DFT results

| Compound | Symmetry | Method | Result |
|---|---|---|---|
| CuRh2Mg6 | P-3m1 | r2SCAN | width of hyperbolic range 0.00 eV; mean interband ε2 from 800 to 2500 nm 29 |
| IrRh9Fe2 | P4/mmm | r2SCAN | nearest neighbours (Fe–Rh) 2.64 Å; nearest neighbours (Rh–Rh) 2.67 Å; nearest neighbours (Rh–Ir) 2.68 Å |